DFT results

orthorhombic Br2CsPrTe in Pnma, orthorhombic was studied in r2SCAN+rVV10, where its mean electron effective mass equals 0.84 m_e.

Within DFT (r2SCAN), tetragonal zinc cyanamide in I-42d, tetragonal is found to have a mean electron effective mass of 0.79 m_e.

BeAs2O6 in C2/c was studied in r2SCAN+rVV10, without spin-orbit coupling, over all directions, where its mean electron effective mass equals 0.57 m_e.

monoclinic Ga4O9Sc2 in C2/m, monoclinic was studied in HSE06 with spin-orbit coupling where it matters, where its mean electron effective mass equals 0.48 m_e.